First-principles data

r2SCAN+rVV10 run on slab model of the orthorhombic Pca21 HfO2 (001) surface (free-standing, 6 cation layers), polar axis c, 1×2 cell, with 1 × (F⁻ added on the positive face and O replaced by F on the negative face) per 52 Å² cell (remark: not checked against measurements; includes the effect of the field from its faces' net charge) finished: excess stress per surface in the direction of the 5.01 Å cell edge (positive values tensile) = -0.26 N/m, surface excess stress per side of the slab, at right angles to the 5.01 Å cell axis (negative if compressive) = 1.58 N/m, magnitude of the excess shear stress per face along the 5.01 Å cell edge = 0.89 N/m
rev-vdW-DF2 run on SiCH3* + H* → CH4* + Si* step on the Ni/Si-terminated (111) facet of NiSi (remark: not checked against measurements) finished: reaction energy with each species adsorbed separately = 0.64 eV